Simulation summary

1. Sc4RhZnGa2 (R-3m), neutral vacancy on the Zn sublattice (V_Zn), 32-atom cell, from the pure elements: HSE06 (remark: doubtful: it includes the strain energy of another functional's geometry) formation energy 1.35 eV
2. Cs2PdI2Br4 (I4/mmm), neutral vacancy on the Cs sublattice (V_Cs), 36-atom cell, from the pure elements: GAM (remark: doubtful: it includes the strain energy of another functional's geometry) formation energy 3.81 eV
3. AgMnBr3 (C2/m), neutral vacancy on the Ag sublattice (V_Ag), 30-atom cell, from the pure elements: PBEsol formation energy 0.12 eV
4. ZrIr (P21/m), neutral Zr-on-Ir antisite (14-fold site), 32-atom cell, Ir-rich: HSE06 (remark: doubtful: it includes the strain energy of another functional's geometry) formation energy 5.21 eV
5. BeZnSe2 (Pmc21), neutral vacancy on the Se sublattice (V_Se) (site 2 of 2), 32-atom cell, from the pure elements: GAM formation energy 2.88 eV
6. WMoS3Se (Imm2), neutral vacancy on the W sublattice (V_W), 24-atom cell, from the pure elements: SevenNet-0+D3(BJ) (machine-learned potential) formation energy 3.70 eV
7. BaCuGa3 (I4mm), neutral H interstitial (H_i), 25-atom cell, from the pure elements: r²SCAN formation energy -0.19 eV
8. Hf2Zr3C2N3 (Cm), neutral N vacancy (site 2 of 3), 30-atom cell, from the pure elements: r2SCAN+SOC (remark: doubtful: it includes the strain energy of another functional's geometry) formation energy 3.66 eV
9. K5F4Cl (R-3m), neutral vacancy on the F sublattice (V_F) (site 1 of 2), 40-atom cell, from the pure elements: r²SCAN formation energy 6.51 eV
10. CoAl3 (P42/mnm), neutral Al-on-Co antisite, 32-atom cell, Al-rich: r²SCAN formation energy 1.98 eV
11. La2GeMoO8 (I-4), neutral vacancy on the La sublattice (V_La) (site 2 of 2), 24-atom cell, from the pure elements: r2SCAN+rVV10 formation energy 14.72 eV
12. VW4Ge2Si8 (Fmm2), neutral W vacancy (next to 1 Ge and 9 Si), 45-atom cell, from the pure elements: r2SCAN+SOC (remark: doubtful: it includes the strain energy of another functional's geometry) formation energy 3.34 eV
13. WRu3Ge4 (R3), neutral Ru-on-W antisite (Ru_W), 32-atom cell, from the pure elements: MACE-MPA-0 (machine-learned potential) formation energy -0.68 eV
14. Cd5HgSe4Te2 (Cm), neutral Te interstitial (Te_i), 36-atom cell, from the pure elements: PBEsol formation energy 1.70 eV
15. RbNa5As2 (Immm), neutral vacancy on the Na sublattice (V_Na) (2-fold site), 32-atom cell, from the pure elements: PBEsol formation energy 1.48 eV
16. W4Mo2C3 (Cm), neutral vacancy on the W sublattice (V_W) (site 1 of 3), 27-atom cell, from the pure elements: HSE06 (remark: doubtful: it includes the strain energy of another functional's geometry) formation energy 1.88 eV
17. Pb2HfRuO6 (I4/m), neutral vacancy on the O sublattice (V_O) (site 2 of 2), 30-atom cell, from the pure elements: SevenNet-0 (machine-learned potential) formation energy 3.29 eV
18. SrInB2O6 (R-3), neutral vacancy on the Sr sublattice (V_Sr), 40-atom cell, from the pure elements: PBEsol formation energy 10.91 eV
19. La2CoCuC (P4/mmm), neutral Co-on-C antisite (Co_C), 30-atom cell, from the pure elements: HSE06 (remark: doubtful: it includes the strain energy of another functional's geometry) formation energy 3.18 eV
20. La2Ir3Ga (R-3m), neutral Ga vacancy, 24-atom cell, from the pure elements: r2SCAN+rVV10 formation energy 2.79 eV
21. LiNbO3-type ZnPbO3, neutral vacancy on the Zn sublattice (V_Zn), 40-atom cell, from the pure elements: PBEsol+D3 (remark: doubtful: it includes the strain energy of another functional's geometry) formation energy 6.15 eV
22. SrAg3Ga9 (P-1), neutral vacancy on the Ga sublattice (V_Ga) (site 5 of 5), 26-atom cell, from the pure elements: LDA (remark: doubtful: it includes the strain energy of another functional's geometry) formation energy 0.68 eV
23. ZrTi3Fe4 (P4/mmm), neutral vacancy on the Ti sublattice (V_Ti) (site 3 of 3), 32-atom cell, from the pure elements: HSE06 (remark: doubtful: it includes the strain energy of another functional's geometry) formation energy 5.21 eV
24. W3Mo4 (I4/mmm), neutral vacancy on the W sublattice (V_W) (next to 8 Mo), 35-atom cell, W-rich: r2SCAN+SOC formation energy 3.23 eV
25. RhNiZn2 (P4/mmm), neutral Ni-on-Zn antisite (Ni_Zn), 32-atom cell, from the pure elements: r²SCAN formation energy 1.13 eV
26. Si3CGe2 (P3m1), neutral Ge interstitial (Ge_i), 24-atom cell, from the pure elements: rSCAN (remark: doubtful: it includes the strain energy of another functional's geometry) formation energy 1.07 eV
27. Sr2HfPtO6 (C2/m), neutral Pt interstitial (Pt_i), 30-atom cell, from the pure elements: PBEsol formation energy 5.57 eV
28. InGaSb2 (C222), neutral Ga vacancy (site 1 of 2), 36-atom cell, from the pure elements: HSE06 (remark: doubtful: it includes the strain energy of another functional's geometry) formation energy 0.60 eV
29. Si7C4Ge3 (P1), neutral Li interstitial, 28-atom cell, from the pure elements: LDA (remark: doubtful: it includes the strain energy of another functional's geometry) formation energy 0.61 eV
30. MgTi2Pd4Zn (R-3m), neutral vacancy on the Pd sublattice (V_Pd) (8-fold site), 32-atom cell, from the pure elements: r²SCAN formation energy 1.80 eV
31. Al8As3Sb5 (Pm), neutral As-on-Sb antisite (As_Sb) (site 1 of 4), 64-atom cell, from the pure elements: PET-OMat-S (machine-learned potential) formation energy -0.64 eV
32. Y3Zn (P4/mmm), neutral O interstitial (O_i), 32-atom cell, Y-rich: LDA (remark: doubtful: it includes the strain energy of another functional's geometry) formation energy -6.32 eV